First-principles data

PBEsol predicts that a (10-10)-oriented film of Sc$_3$Pt$_2$ (about 12 Å thick, with Pd for the outermost Pt) has a work function Φ of 3.75 eV.

HSE06 gives the (010) face of orthorhombic Y$_3$GaSe$_2$ in Immm (14.4 Å film) (remark: doubtful: it includes the strain energy of another functional's geometry) an E$_{surf}$ of 0.69 J/m².